Calculated properties

- SrCaSi(100) covered by Na(110): r²SCAN+rVV10 shortest interatomic distance across the interface 3.14 angstrom, interface dipole 1.28 eV
- ML GaS in contact with NiTe₂: r²SCAN+rVV10 with HSE06 band edges (remark: this method failed a lab check: a barrier's change between two contacts, against spectra) n-type Schottky barrier 0.984 eV, p-type Schottky barrier 2.29 eV
- tetragonal GeO₂(100) covered by BaPd(010): r²SCAN+rVV10 (remark: this method failed a lab check: work of separation) work of separation W_sep 1.12 J m-2
- LaOI/SnSe₂ van der Waals heterostructure: r²SCAN+rVV10 interlayer adhesion energy 10.8 meV/Å², van der Waals gap 3.70 angstrom, interface dipole -0.0575 eV
- GaSb/In0.1875Ga0.8125Sb on In0.1875Al0.8125Sb(001): HSE06 + SOC conduction band discontinuity ΔEc (positive if higher in the second layer) -0.0720 eV, valence band discontinuity ΔEv (positive if higher in the first layer) 0.0451 eV, computed band gap of the first layer 0.305 eV, computed band gap of the second layer 0.278 eV
- Ga₂AsP(001) [zincblende (100)] covered by Hf₃Te₂(001): r²SCAN+rVV10 (remark: this method failed a lab check: work of separation) work of separation W_sep 0.326 J m-2
- CdSe/Zn₀.₄₃₇₅Cd₀.₁₈₇₅Mg₀.₃₇₅Se interface, pseudomorphic on Zn₀.₁₂₅Cd₀.₈₇₅Se(001): HSE06 + SOC conduction band discontinuity ΔEc (positive if higher in the second layer) 0.679 eV, valence band discontinuity ΔEv (positive if higher in the first layer) 0.188 eV, computed band gap of the first layer 1.37 eV, computed band gap of the second layer 2.24 eV
- I-42m Cu2CdSiTe4(001) on Fd-3m Ge(100): r²SCAN+rVV10 work of separation W_sep 0.825 J m-2, shortest interatomic distance across the interface 2.33 angstrom, interface dipole -0.355 eV
- KPrS₂(10-14) covered by SnSe(100) (Pnma), lattice match 2: r²SCAN+rVV10 work of separation W_sep 0.407 J m-2, shortest interatomic distance across the interface 2.85 angstrom, interface dipole 0.511 eV
- BaMgO₂ in P3₁21, trigonal: DFT-r2SCAN r²SCAN adhesion energy per unit area on silver (111) 0.65 J m-2, r²SCAN-calculated excess energy per unit area of the interface with Ag(111) 1.34 J m-2, wetting ratio Wad/2γ with Ag(111) (r²SCAN) 0.36
- PbSe(111) grown on trigonal La₂O₃(0001): r²SCAN+rVV10 with HSE06 band edges valence band discontinuity ΔEv (positive if higher in the film) 2.56 eV, conduction band discontinuity ΔEc (positive if higher in the film) -2.41 eV
- Im-3m Li(100) on Pm-3n W(100): r²SCAN+rVV10 work of separation W_sep 2.57 J m-2, shortest interatomic distance across the interface 2.61 angstrom, ΔΦ (film relative to the substrate) -2.14 eV
- TiO₂(100) (P4₂/mnm) grown on SrMg₂As₂(0001): r²SCAN+rVV10 with HSE06 band edges valence band discontinuity ΔEv (positive if higher in the film) -3.01 eV, conduction band discontinuity ΔEc (positive if higher in the film) -1.49 eV
- TiO₂(110) (P4₂/mnm) covered by Zr(10-11): r²SCAN+rVV10 shortest interatomic distance across the interface 2.14 angstrom, interface dipole -1.22 eV
- CdZnTe₂(100) [zincblende (110)] covered by Zr₃AlN(001): r²SCAN+rVV10 (remark: this method failed a lab check: work of separation) work of separation W_sep 1.58 J m-2
- Y₂BiO₂(101) covered by Al(110): r²SCAN+rVV10 work of separation W_sep 1.17 J m-2, shortest interatomic distance across the interface 1.80 angstrom, ΔΦ (film relative to the substrate) 1.69 eV